Simulation summary

Within r²SCAN+rVV10, CsCe2S4 [Pnma] is found to have a partial DOS of Ce 5d states at EF per eV and Ce atom of 0.010, a partial DOS of Ce 4f states at EF per eV and Ce atom of 5.54 and a partial DOS of S 3p states at EF per eV and S atom of 0.013.

Within DFT-r2SCAN, monoclinic sodium tungsten oxide (Na₂W₄O₁₃) [No. 12] is found to have a mass density of 6.29 g/cm³.